According to HSE06, the V_Al defect in rhombohedral lanthanum aluminate (ground-state structure at each charge state q) (remark: rough, as the host's stress is far from linear; it may have changed its form; not checked against measurements) has a ΔE_form (-2% biaxial strain, (001) plane, q = -3, EF at VBM) of 205 meV.
At the HSE06 level, the Ir_i defect in 4H-silicon carbide (P63mc) (ground-state structure at each charge state q) (remark: a charge isn't stable at this strain; not checked against measurements) shows a ΔE_form (-2% biaxial strain, (001) plane, q = 0) of 1246 meV.